DFT results

1. Bi3Te4 (Cmmm, orthorhombic): r2SCAN+rVV10 average Bader charge of Bi 0.68 e, average Bader charge of Te -0.51 e
2. InRh2SnSr (P4/nmm, tetragonal): DFT-r2SCAN ω_p 4.00 eV, v_F,rms 5.50 ×10⁵ m/s, ρλ 18.0 ×10⁻¹⁶ Ω m², plasma frequency along the direction where it is lowest 3.68 eV, max. plasma freq. 4.15 eV, resistivity–mean free path product along the best axis 15.9 ×10⁻¹⁶ Ω m²
3. Mo4Fe2C (Fd-3m): DFT-r2SCAN m(Fe) 2.46 μB
4. Br6PbRbV (C2, monoclinic): r2SCAN+U+rVV10 shifted to the HSE06 gap refractive index at 589 nm for light polarized nearly perpendicular to the ab plane 1.93, refractive index along the b axis at 589 nm 2.23, n(589 nm) at 4° from the a axis 2.24
5. AsBa6Br3Sb2 (C2/m, monoclinic): r2SCAN+rVV10 barium 5p occupation number per atom 6.0, Ba 5p-band center vs. VBM (occupied states) -13.21 eV, antimony 5s occupation number per atom 1.8, Sb 5s-band center vs. VBM (occupied states) -7.25 eV, antimony 5p occupation number per atom 5.0, Sb 5p-band center vs. VBM (occupied states) -0.42 eV
6. CmAg5 (F-43m): DFT-r2SCAN average Bader charge of Cm 1.47 e, average Bader charge of Ag -0.29 e
7. B2Co3Er (P6/mmm, hexagonal): DFT-r2SCAN formation enthalpy -0.5 eV per atom
8. BaLaNi10 (Pmmm, orthorhombic): DFT-r2SCAN barium 5p occupation number per atom 5.9, mean energy of the filled barium 5p states measured from the Fermi level -12.79 eV, lanthanum 5d occupation number per atom 2.5, mean energy of the filled lanthanum 5d states measured from the Fermi level -2.93 eV, lanthanum 4f occupation number per atom 0.3, mean energy of the filled lanthanum 4f states measured from the Fermi level -1.82 eV
9. Cu12Y (I4/mmm, tetragonal): DFT-r2SCAN avg. Bader vol. (Y) 14.6 Å³, avg. Bader vol. (Cu) 12.8 Å³
10. SbSe (C2/m, monoclinic): r2SCAN+rVV10 interband contribution to ε_2 at 0.5 eV 19, interband contribution to ε_2 at 0.75 eV 14, interband contribution to ε_2 at 1 eV 11, interband contribution to ε_2 at 1.25 eV 12, interband contribution to ε_2 at 1.5 eV 12, interband contribution to ε_2 at 2 eV 12
11. EuCu5 (P6/mmm): DFT-r2SCAN C_abs/V of a small sphere in water (400–700 nm) 26 μm²/μm³, C_abs/V of a small sphere in water (700–1350 nm) 3.7 μm²/μm³
12. F6FePbTl (P3, trigonal): DFT-HSE06 calculated direct gap E_g^dir 3.84 eV, calculated band gap with SOC 3.75 eV
13. AgFe4Zr (F-43m, cubic): DFT-r2SCAN R at λ = 450 nm 50 %, R at λ = 550 nm 58 %, R at λ = 633 nm 60 %, R at λ = 650 nm 60 %
14. Ru-1212 (Cu2EuO8RuSr2) (P4/mmm, tetragonal): DFT-r2SCAN Ru–O nearest-neighbor distance 1.92 angstrom, Cu–O nearest-neighbor distance 1.93 angstrom, Eu–O nearest-neighbor distance 2.44 angstrom, Sr–O nearest-neighbor distance 2.74 angstrom
15. ordered CaIn0.2Ga0.8 (P4/mmm, tetragonal): DFT-r2SCAN ω_p 6.07 eV, v_F,rms 9.09 ×10⁵ m/s, ρλ 12.5 ×10⁻¹⁶ Ω m², plasma frequency along the direction where it is lowest 5.85 eV, max. plasma freq. 6.18 eV, resistivity–mean free path product along the best axis 12.0 ×10⁻¹⁶ Ω m²
16. BRuY (P-6m2, hexagonal), 99Ru Mössbauer spectrum: DFT-r2SCAN δ_IS (Ru, rel. to Ru metal) 0.23 mm/s, ruthenium nuclear quadrupole coupling e²Qq -0.10 mm/s, ruthenium electric field gradient (V_zz) -1.26 ×10²¹ V/m², quadrupole asymmetry parameter for ruthenium 0.00
17. Ca4Cu5Sn3 (Cm, monoclinic): DFT-r2SCAN first-neighbor distance r(Cu–Cu) 2.58 angstrom, Cu–Sn nearest-neighbor distance 2.64 angstrom, Ca–Cu nearest-neighbor distance 2.98 angstrom
18. CeF8Na3 (Pm-3m, cubic): DFT-r2SCAN interband contribution to ε_2 at 3 eV 0.00, interband contribution to ε_2 at 5 eV 0.94
19. TbPtP (P-6m2): DFT-r2SCAN interband contribution to ε_2 at 0.5 eV 15, interband contribution to ε_2 at 0.75 eV 21, interband contribution to ε_2 at 1 eV 12, interband contribution to ε_2 at 1.25 eV 5.9, interband contribution to ε_2 at 1.5 eV 14, interband contribution to ε_2 at 2 eV 13
20. NbRu3Ta2 (P4/mmm, tetragonal): DFT-r2SCAN (ρλ)_max (worst transport axis) 15.3 ×10⁻¹⁶ Ω m²
21. Bi3O14Ru4Y (R-3m, rhombohedral): DFT-r2SCAN g(E_F) 0.26 per eV per atom
22. Ir3Sc2Zr2 (R-3m, rhombohedral): DFT-r2SCAN g(E_F) 0.38 per eV per atom
23. CeOPRu (P4/nmm, tetragonal): DFT-r2SCAN unscreened Drude plasma frequency ħω_p 1.85 eV, minimum principal-axis bare plasma energy ħω_p,min 0.89 eV, lowest plasmon frequency 16.48 eV, fraction of incident sunlight absorbed by an opaque specimen 58 %, daylight transmittance of a 10 nm film 40 %, bandwidth of hyperbolic dispersion 0.00 eV
24. SrIrGe2 (Cmcm): DFT-r2SCAN g(E_F) 0.43 per eV per atom